Simulation summary

With r²SCAN, we obtain for the N<sub>i</sub>–N<sub>i</sub> pair in c-silicon (charge 0, C2h symmetry, local vibrational mode: the 3rd highest of 8, shared by the defect's N and N) a fractional contribution to the mode's kinetic energy from the defect's other nitrogen atom of 0.34, a mode kinetic energy fraction on one of the two defect N atoms of 0.34, a kinetic energy fraction of the mode localized on the larger contributor of the 2 Si neighbors at 1.73 Å from the defect N of 0.15, a fraction of the mode's kinetic energy on a Si atom 1.73 Å from the defect's N atom (smaller fraction of 2 such atoms) of 0.15 and a vibration angle from a ⟨100⟩ direction for the other defect N atom of 27 deg.

With r²SCAN, we obtain for the C<sub>O</sub>–C<sub>O</sub> pair in m-hafnium oxide (charge 0, at a 4-fold site of O and a 3-fold site of O, C1 symmetry, local vibrational mode: the only one, mainly a stretch of C-C) a fractional contribution to the mode's kinetic energy from the defect's other carbon atom of 0.52 and a mode kinetic energy fraction on one of the two defect C atoms of 0.48.

Calculations on N<sub>i</sub> in 4H-silicon carbide (4H polytype, charge 0, Cs symmetry, local vibrational mode: the 4th highest of 4, in a phonon gap) with r²SCAN yield a fractional contribution of a nearby silicon atom to the kinetic energy of the mode (lesser of 2 such contributions) of 0.06.

Calculations on the P<sub>Si</sub>–P<sub>Si</sub> pair in beta-silicon nitride (charge 0, Cs symmetry, local vibrational mode: the 3rd highest of 4, in a phonon gap) with r²SCAN yield a fraction of the mode's kinetic energy on an N atom 1.70 Å from the defect's P (larger fraction of 2 such atoms) of 0.32, a fraction of the mode's kinetic energy on an N atom 1.70 Å from the defect's P (smaller fraction of 2 such atoms) of 0.30 and a KE(defect P)/KE(mode) of 0.12.

With r²SCAN, we obtain for C on O's site next to C on O's site in α-Al2O3 in R-3c (charge -1, C1 symmetry, local vibrational mode: the highest of 2) a fractional contribution to the mode's kinetic energy from the defect's other carbon atom of 0.70, a fractional contribution to the kinetic energy of the mode from one aluminum atom located 1.92 Å from the defect carbon of 0.08, a mode kinetic energy fraction on one of the two defect C atoms of 0.07, a fractional contribution to the kinetic energy of the mode from one aluminum atom located 1.91 Å from the defect carbon of 0.04 and an angle between the c axis and the displacement of the other of the two C atoms in the defect of 47 deg.

With r²SCAN, we obtain for the Zn<sub>Ga</sub>–H<sub>i</sub> pair in IGZO in P2/m (Ga and Zn ordered in rows, charge 0, Cs symmetry, local vibrational mode: the highest of 3, mainly a stretch of O-H) a KE(defect H)/KE(mode) of 0.94 and a fractional contribution to the kinetic energy of the mode from one oxygen atom located 0.97 Å from the defect hydrogen of 0.06.

Calculations on the B<sub>Si</sub>–N<sub>O</sub> pair in low quartz (silica) (charge +1, C1 symmetry, local vibrational mode: the 2nd highest of 3) with r²SCAN (remark: may lie within the host's longitudinal optical band) yield a KE(defect B)/KE(mode) of 0.29, a fraction of the mode's kinetic energy on an O atom 1.33 Å from the defect's B (larger fraction of 2 such atoms) of 0.27, a fraction of the mode's kinetic energy on an O atom 1.33 Å from the defect's B (smaller fraction of 2 such atoms) of 0.24, a KE(defect N)/KE(mode) of 0.06, a fractional contribution to the kinetic energy of the mode from one oxygen atom located 1.34 Å from the defect nitrogen of 0.04 and an inclination to the c axis of the motion of the boron atom in the defect of 20 deg.

With r²SCAN, we obtain for Si<sub>N</sub> in wurtzite gallium nitride in P6<sub>3</sub>mc (charge -1, C3v symmetry, local vibrational mode: the highest of 2, 2-fold degenerate, in a phonon gap) a KE(defect Si)/KE(mode) of 0.66, a fraction of the mode's kinetic energy on a Ga atom 2.19 Å from the defect's Si atom (largest fraction among 3 such atoms) of 0.08, a 2nd largest fractional contribution to the mode kinetic energy among the 3 Ga neighbours 2.19 Å away from the Si of the defect of 0.08 and a squared amplitude of the normalised mass-weighted eigenvector on a Ga atom 2.19 Å from the defect Si, 3rd largest of 3 such values of 0.06.